Compound & Symmetry & Case & measured & Functional & Remark & Ionization energy [eV] \\
\hline
Zn3S2Se & P31m & (10-10) surface, 11.5 Å film & - & LDA & - & 5.99 \\
HfS₂Se₄Sn₂ & C2/m & freestanding sheet, 1-layer-thick film & - & rVV10 & - & 6.01 \\
BaZnP & C2/m & (110) surface, 11.7 Å film & - & HSEsol+SOC & doubtful: this k-mesh is coarse for a metal & 2.82 \\
strontium hexafluorogermanate(112̄0) slab & R3̄m & 10.7 Å thick film & - & optB88-vdW & - & 9.30 \\
KScSe2 & R-3m & (11-20) surface, 5.9 Å film & - & r2SCAN & - & 4.49 \\
At₂Cl₂Cs₂Sn(100) slab & I4/mmm & 11.1 Å thick film & - & PBEsol & - & 4.90 \\
AgFO(010) slab & C2/m & 4.8 Å thick film & - & HSE06 & - & 6.36 \\
OSrTeZn(112̄0) slab & P6₃mc & 4.2 Å thick film & - & HISS & - & 5.86 \\
Ag₂BaS₂SiTe₂(100) slab & C2 & 17.8 Å thick film & - & HSE12s & doubtful: the cells may differ in a second way, such as a distortion that only some of them made, so their differences needn't come from the stated change & 5.74 \\
ordered Mg₀.₅Cd₀.₂₅Zn₀.₂₅Te(112̄0) slab & R3m & 4.5 Å thick film & - & optB88-vdW & - & 5.81 \\
barium metastannate(112̄0) slab & R3̄ & 11.4 Å thick film & BaSnO3 (Pm-3m): ionisation energy = 7.01 eV & r2SCAN & - & 5.81 \\
ordered Cd₀.₅Zn₀.₅S(110) slab & I4̄2d & 7.9 Å thick film & - & vdW-DF-cx & - & 5.93 \\
BaAuBiSe3 & P21/m & (010) surface, 6.4 Å film & - & HSE06 & doubtful: the cells may differ in a second way, such as a distortion that only some of them made, so their differences needn't come from the stated change & 4.69 \\
CdZn2Se3 & P31m & (10-10) surface, 12.2 Å film & - & HSE06 & - & 6.27 \\
AsAuSr(112̄0) slab & P6₃/mmc & 4.5 Å thick film & - & TM & - & 3.76 \\
ordered Cd₀.₈Hg₀.₂S₀.₆Se₀.₄(010) slab & Imm2 & 10.5 Å thick film & - & LDA & - & 5.85 \\
Ag2PbBr4 & C2/m & (110) surface, 8.5 Å film & - & r2SCAN & - & 6.41 \\
Ba₂O₈Sn₃(110) slab & C2/m & 11.4 Å thick film & - & optPBE-vdW & - & 5.13 \\
α-cristobalite germanium(IV) oxide(101) slab & - & 12.3 Å thick film & - & SCAN+rVV10 & - & 8.81 \\
calcium dichloride(101) slab & P4₂/mnm & 6.9 Å thick film & - & HSEsol & - & 8.29 \\
ordered Cd₀.₄Zn₀.₆S₀.₆Se₀.₄(100) slab & Imm2 & 6.0 Å thick film & - & PBEsol & - & 5.65 \\
Ag₂S₃(100) slab & Fdd2 & 15.0 Å thick film & - & WC & - & 5.29 \\
ordered Cs₀.₅Li₀.₅Cl(001) slab & P4/nmm & 9.4 Å thick film & - & PBEsol+D3 & - & 5.95 \\
arsenic dioxide & Pnma & freestanding sheet, 1-layer-thick film & - & r²SCAN+D4 & - & 9.02 \\
beta-HNSr(110) slab & - & 10.4 Å thick film & - & PBEsol & - & 3.03 \\
Br₂ClCs₃(101̄0) slab & P3̄m1 & 4.3 Å thick film & - & PBEsol+D3(BJ) & - & 4.69 \\
cadmium monosulfide(112̄0) slab & R3m & 10.3 Å thick film & CdS (P63mc): ionisation energy = 7.21 eV & GAM & - & 6.09 \\
ordered Mg₀.₅Cd₀.₂₅Zn₀.₂₅O(100) slab & I4̄2m & 4.7 Å thick film & - & PBEsol & - & 5.91 \\
BiGaO₃(001) slab & Pnma & 10.8 Å thick film & - & PBEsol & doubtful: the cells may differ in a second way, such as a distortion that only some of them made, so their differences needn't come from the stated change & 4.88 \\
Br₁₀NiY₆(001) slab & P1̄ & 8.3 Å thick film & - & MS-B86bl & - & 3.87 \\
CdMgS₃Zn(100) slab & Imm2 & 7.9 Å thick film & - & TASK & - & 6.36 \\
SrNi2F6 & P-31m & (11-20) surface, 10.4 Å film & - & PBEsol & - & 5.90 \\